According to LDA, Mn₂AsCl (space group P4mm, No. 99) ((001)-plane biaxial strain: +1.2%) has a magnetization M of 0.0 μB/atom. At the rev-vdW-DF2 level, IrOS (space group P3m1, No. 156) shows a volume per atom of 14 Å³ per atom. According to GGA-PBE, stannite CuZn₂InSe₄ (at a pressure of 0.5 GPa) has a volume strain εV of -0.888 %. At the GGA-PBEsol level, a sheet of MoS2 (+0.8% biaxial strain in its plane) shows an ionization potential of 6.0 eV. At the GGA-PBE level, TiSnS4 (space group I-4m2) shows a harmonic mean of the directional hole effective masses of 1.161 m_0. According to GGA-PBE, ZrTiGe₂ (space group Pmmn, No. 59) (remark: doubtful: it includes the strain energy of another functional's geometry) has an E_f of -0.5 eV per atom. At the GGA-PBE level, In₂BAs₃ (space group P3m1, No. 156) (biaxially strained by +3% in the (0001) plane, cell otherwise fixed) shows a DOS within ~0.2 eV of EF of 0.071 states/eV per atom and an average in-plane normal stress (+ tensile, − compressive) of 3.269 GPa. According to PET-OMat-S (machine-learned potential), Co₂AuBi (space group P2₁, No. 4) (at a pressure of 4 GPa) has a volume per atom of 16 Å³ per atom. According to GFN1-xTB (tight binding), ZrTi3O8 (space group Cmmm) (+3% shear strain between [100] and [010]) has a harmonic mean of the directional hole effective masses of 0.894 m_0, a strain energy Es of 1.077 meV/atom and a shear stress of 1.210 GPa. At the r²SCAN level, SnSi₇ (space group P3m1, No. 156) shows a density of 3.014 g/cc, an average nearest-neighbour interatomic distance of 2.386 Å, a unit cell dimension a of 3.922 Å, a unit cell dimension c of 13.04 Å and a mean distance d_avg of the 4 nearest atoms from the Sn site of 2.522 Å. According to GGA-PBE, Ta₃VO₁₀ (space group Pm, No. 6) ((001)-plane biaxial strain: -1%) has a volume per atom of 14 Å³ per atom. According to r²SCAN, Sr₄Mn₆SO₁₆ (space group Fmm2, No. 42) has a magnetization M of 0.0 μB/atom.